Simulation summary

According to optB88-vdW, BMe3 adsorbed on bare C54-TiSi2(001) (0.64 intact molecules per nm²) (remark: the thin slab distorts; the surface is metastable, as it has a lower form; a bond of the surface opens) has a shortest C-Ti bond length between adsorbate and surface of 2.51 Å.